| formula | symmetry | case | theory | remark | result |
|---|---|---|---|---|---|
| Si3CGe2 | I-4m2, No. 119 | - | GFN1-xTB (tight binding) | - | mean density of states in a window of roughly ±0.4 eV centred on EF 0.079 states/eV per atom |
| WTaS4 | P-6m2, No. 187 | (0001) biaxial strain, ε∥ = +1% | DFT (LDA) | doubtful: the average over energy may be far from the value at the Fermi level itself, and can even change the other way | mean density of states in a window of roughly ±0.4 eV centred on EF 0.322 states/eV per atom |
| Ti2NbHf2C5 | R3m, No. 160 | - | DFT (r2SCAN) | - | mean density of states in a window of roughly ±0.4 eV centred on EF 0.202 states/eV per atom |
| Al4HfZrC5 | R3m | neutral C vacancy (site 1 of 5), 33-atom cell | DFT (PBE) | - | mean density of states in a window of roughly ±0.4 eV centred on EF 0.150 states/eV per atom |
| Nb2Mo2HfC5 | Imm2, No. 44 | - | PW91 | - | mean density of states in a window of roughly ±0.4 eV centred on EF 0.460 states/eV per atom |
| Fe2Li2PAs | P4mm, No. 99 | Cr_Fe, 1 out of 8 | DFT (PBE) | - | mean density of states in a window of roughly ±0.4 eV centred on EF 0.546 states/eV per atom; spin polarisation of the electronic states near the Fermi level -29.26 %; total magnetization of the cell 4.257 Bohr magnetons; largest atomic spin magnetic moment 1.561 Bohr magnetons |
| ordered Ge0.125Si0.875 | R3, No. 146 | P_Si (site 1 of 3), -1.5% biaxial strain in the (0001) plane (cubic {111}), 1 in 28 substituted | DFT (LDA) | - | mean density of states in a window of roughly ±0.4 eV centred on EF 0.194 states/eV per atom |
| HfAl3 (hafnium trialuminide) | C2/m, No. 12 | Zr_Hf, 1 out of 8 | DFT (PBEsol) | - | mean density of states in a window of roughly ±0.4 eV centred on EF 0.271 states/eV per atom |
| Ga2Y | P6/mmm, No. 191 | Sn_Ga, Sn doping level: 12.5% | optB86b-vdW | - | mean density of states in a window of roughly ±0.4 eV centred on EF 0.385 states/eV per atom |
| AlBP2 | C2/m, No. 12 | - | revPBE+D3(BJ) | - | mean density of states in a window of roughly ±0.4 eV centred on EF 0.081 states/eV per atom |
| TaSi4C5 | P3m1 | neutral Si interstitial, 40-atom cell | DFT (PBE) | - | mean density of states in a window of roughly ±0.4 eV centred on EF 0.199 states/eV per atom |
| Heusler Ru2AlTi | Fm-3m, No. 225 | Nb_Al, Nb doping level: 25% | r²SCAN+rVV10 | doubtful | mean density of states in a window of roughly ±0.4 eV centred on EF 0.393 states/eV per atom |
| Bi2ZnAlCu12 | P-6m2, No. 187 | Pb_Bi, Pb doping level: 25% | PBE+D3(BJ) | - | mean density of states in a window of roughly ±0.4 eV centred on EF 0.303 states/eV per atom |
| Si6C5Ge | P1, No. 1 | Sb_Ge, 1 out of 4 | DFT (PBEsol) | - | mean density of states in a window of roughly ±0.4 eV centred on EF 0.099 states/eV per atom |
| Al2InGaN2As2 | Cmm2 | - | DFT (PBE) | - | mean density of states in a window of roughly ±0.4 eV centred on EF 0.233 states/eV per atom |
| CdLi | R-3m, No. 166 | In_Cd, In doping level: 25% | DFT (PBEsol) | - | mean density of states in a window of roughly ±0.4 eV centred on EF 0.352 states/eV per atom |